Computed values

Task: estimate the HISS + one-dimensional multiphonon theory with HSE06 coupling result for Zn_{Ga}-V_{Ga} in wurtzite GaN (total magnetization (μB): 3 for q = -1, 2 for q = -2) (remark: the spin is unsure; the pair isn't bound at some charges; from an extrapolated curve; other routes probably dominate; such values missed their lab check badly, and real capture can be far faster).
Answer: direct MPE electron capture cross section at 300 K (initial charge -1) 5.4e-24 cm² and hole capture cross section by direct multiphonon emission at 300 K for the defect in charge state -2 1.2e-20 cm²

Q: What does r²SCAN + one-dimensional multiphonon theory with HSE06 coupling give for Ba on Hf's site next to Ta on Hf's site in monoclinic HfO2 in P21/c (net spin 1 μB at charge -2 and 2 μB at charge -3) (remark: the spin is unsure; the pair isn't bound at some charges; one charge would lose its carrier to a band; such values missed their lab check badly, and real capture can be far faster)?
A: The direct MPE electron capture cross section at 300 K (initial charge -2) is 9.9e-24 cm².